First-principles data

bare TiN(100) surface, surface Ti atom (bonded to 5 N, and to F of the adsorbate; 0.1 Å below the adsorbate-free surface's top heavy atom; one of 4 alike) beside intact adsorbed HfF4, surface coverage 0.86 nm⁻²
functional: PBEsol ΔSCF on r²SCAN+rVV10 geometries
remark: its lab check passed, but had no case like this
Ti 2p3/2 BE shift from the substrate signal: 0.05 eV